Calculated properties

compound, symmetry, theory, real permittivity ε′ at 633 nm, imaginary part of the dielectric function at 633 nm
Mg2Ni2H5, #123, r2SCAN, -0.32, 13